- reaction Rh(EtCp)(cod)* → Rh(cod)* + (EtCp)* on Rh(211) precovered with 7.9 NH per nm², 1.78 nm² cell, cod: 1,5-cyclooctadiene: r²SCAN+rVV10//rev-vdW-DF2 (remark: the same calculation in rev-vdW-DF2 missed its lab check on clean surfaces' barriers; any barrier to entering the layer is left out; only an estimate, as no saddle converged; the slab's lower magnetic state isn't used) energy of the transition state relative to the gas-phase reactant -0.40 eV
- reaction Ru(hfac)2(CO)2* → Ru(CF3C(O)CC(CF3)O)(hfac)(CO)2* + H* on Ru(0001) precovered with 12.6 Si per nm², 1.59 nm² cell, hfac: hexafluoroacetylacetonate: r²SCAN+rVV10//rev-vdW-DF2 (remark: the same calculation in rev-vdW-DF2 missed its lab check on clean surfaces' barriers; the layer has a lower arrangement that the search missed; the layer rearranges into a lower form than its reference; the search may have missed a lower arrangement of the layer) energy of the transition state relative to the gas-phase reactant -1.25 eV
- the reaction CH3CH2I* → C2H5* + I* on Ir(111) precovered with 7.8 CO per nm², 1.03 nm² cell: optB88-vdW//rev-vdW-DF2 (remark: the same calculation in rev-vdW-DF2 missed its lab check on clean surfaces' barriers; the barrier may be too high, as the path starts above the reactants' lowest state; the layer rearranges into a higher form than its reference, and a lower one may exist; any barrier to entering the layer is left out; further bonds break past the saddle) energy of the transition state relative to the gas-phase reactant 0.04 eV